{"formula": "cubic LaFeO3", "sg": "Pm-3m", "case": "at 7.5 GPa", "xc": "DFT-r2SCAN", "electronic DOS in a window of about ±0.2 eV centered on the Fermi energy [states/eV per atom]": 0.322, "spin polarization near the Fermi level [%]": -42.39}
{"formula": "AlClCuN", "sg": "R3m, No. 160", "xc": "MS2", "electronic DOS in a window of about ±0.2 eV centered on the Fermi energy [states/eV per atom]": 0.445, "average vF [10⁵ m/s]": 2.477}
{"formula": "AgCu2Ni", "sg": "F-43m, No. 216", "xc": "DFT (LDA)", "electronic DOS in a window of about ±0.2 eV centered on the Fermi energy [states/eV per atom]": 0.425, "average vF [10⁵ m/s]": 6.240}
{"formula": "NiFe", "sg": "R-3m", "xc": "DFT-r2SCAN", "electronic DOS in a window of about ±0.2 eV centered on the Fermi energy [states/eV per atom]": 0.926, "average vF [10⁵ m/s]": 3.628, "spin polarization near the Fermi level [%]": -70.16, "largest on-site spin moment [μB]": 2.854, "observed": "Fe0.5Ni0.5 (alloy, Fm-3m): ordered moment 2.54 μB (single crystal, for Fe, 300 K, disordered, neutron scattering)"}
{"formula": "Ag5Al3", "sg": "C2, No. 5", "xc": "DFT-PBEsol", "remark": "doubtful", "electronic DOS in a window of about ±0.2 eV centered on the Fermi energy [states/eV per atom]": 0.267}
{"formula": "Ag6CSe", "sg": "P-6m2, No. 187", "case": "under 12 GPa pressure", "xc": "DFT-PBEsol", "electronic DOS in a window of about ±0.2 eV centered on the Fermi energy [states/eV per atom]": 0.271}
{"formula": "CHfN2Zr2", "sg": "P3m1, No. 156", "xc": "DFT-PBEsol", "electronic DOS in a window of about ±0.2 eV centered on the Fermi energy [states/eV per atom]": 0.293}
{"formula": "C3Si2", "sg": "R3m, No. 160", "case": "under 9 GPa pressure", "xc": "DFT-r2SCAN", "electronic DOS in a window of about ±0.2 eV centered on the Fermi energy [states/eV per atom]": 0.049}
{"formula": "CrPbO4", "sg": "Cmmm", "xc": "DFT-PBEsol", "electronic DOS in a window of about ±0.2 eV centered on the Fermi energy [states/eV per atom]": 0.421, "spin polarization near the Fermi level [%]": 96.53, "largest on-site spin moment [μB]": 1.990}
{"formula": "CoCuTi2", "sg": "P4/mmm, No. 123", "xc": "DFT-PBEsol", "electronic DOS in a window of about ±0.2 eV centered on the Fermi energy [states/eV per atom]": 1.150, "average vF [10⁵ m/s]": 2.761}
{"formula": "ScLiSn", "sg": "F-43m", "xc": "DFT-PBEsol", "electronic DOS in a window of about ±0.2 eV centered on the Fermi energy [states/eV per atom]": 0.198, "average vF [10⁵ m/s]": 3.840, "G_VRH [GPa]": 32.98, "VRH Young's modulus [GPa]": 82.38, "elastic constant C11 [GPa]": 89.21, "elastic constant C12 [GPa]": 37.47}
{"formula": "Ga2NP", "sg": "P3m1, No. 156", "xc": "PW91", "electronic DOS in a window of about ±0.2 eV centered on the Fermi energy [states/eV per atom]": 0.081}
{"formula": "CN3TaW3", "sg": "P3m1, No. 156", "xc": "DFT-PBE", "electronic DOS in a window of about ±0.2 eV centered on the Fermi energy [states/eV per atom]": 0.379}
{"formula": "LaNi3Pb2", "sg": "P6/mmm, No. 191", "case": "under 4.5 GPa pressure", "xc": "DFT-r2SCAN", "electronic DOS in a window of about ±0.2 eV centered on the Fermi energy [states/eV per atom]": 0.991}
{"formula": "Se4SnTa", "case": "nanosheet", "xc": "DFT-r2SCAN", "electronic DOS in a window of about ±0.2 eV centered on the Fermi energy [states/eV per atom]": 0.247}
{"formula": "Ru4PtNi3", "sg": "P4/mmm", "case": "on the lattice of Fe4PtNi3", "xc": "DFT-r2SCAN", "electronic DOS in a window of about ±0.2 eV centered on the Fermi energy [states/eV per atom]": 1.159}
{"formula": "BrPW", "sg": "P-6m2, No. 187", "xc": "PBE+D3(BJ)", "electronic DOS in a window of about ±0.2 eV centered on the Fermi energy [states/eV per atom]": 0.835}
{"formula": "Cu3Ru", "sg": "P4/mmm, No. 123", "case": "+4.5% [110]/[001] shear strain", "xc": "DFT-PBE", "electronic DOS in a window of about ±0.2 eV centered on the Fermi energy [states/eV per atom]": 0.801, "average vF [10⁵ m/s]": 4.206}
{"formula": "orthorhombic NiGe", "sg": "Pnma", "case": "+2% biaxial strain in the (010) plane", "xc": "DFT-PBE", "electronic DOS in a window of about ±0.2 eV centered on the Fermi energy [states/eV per atom]": 0.352, "ΔE vs. the undeformed cell [meV atom⁻¹]": 4.810, "mean biaxial stress (tension positive) [GPa]": 2.203}
{"formula": "NaLaRu2O6", "sg": "Imm2", "xc": "DFT-r2SCAN", "electronic DOS in a window of about ±0.2 eV centered on the Fermi energy [states/eV per atom]": 0.290, "spin polarization near the Fermi level [%]": -99.13, "largest on-site spin moment [μB]": 1.431}
{"formula": "AlMnPtSn", "sg": "F-43m, No. 216", "case": "lattice fixed to that of MnNiAlSn", "xc": "DFT-PBE", "electronic DOS in a window of about ±0.2 eV centered on the Fermi energy [states/eV per atom]": 0.679, "average vF [10⁵ m/s]": 2.778, "spin polarization near the Fermi level [%]": -67.47, "largest on-site spin moment [μB]": 3.199}
{"formula": "B2 CuPd", "sg": "Pm-3m, No. 221", "case": "(001) biaxial strain, ε∥ = +2%, ε⊥ = 0", "xc": "revPBE", "remark": "doubtful", "electronic DOS in a window of about ±0.2 eV centered on the Fermi energy [states/eV per atom]": 0.686, "mean biaxial stress (tension positive) [GPa]": 5.355}
{"formula": "CdIn8Pt", "sg": "C222, No. 21", "xc": "DFT-PBEsol", "electronic DOS in a window of about ±0.2 eV centered on the Fermi energy [states/eV per atom]": 0.441}
{"formula": "Hf2CoNi3Si4", "sg": "C222", "xc": "WC", "electronic DOS in a window of about ±0.2 eV centered on the Fermi energy [states/eV per atom]": 0.559, "spin polarization near the Fermi level [%]": 1.71, "largest on-site spin moment [μB]": 0.469}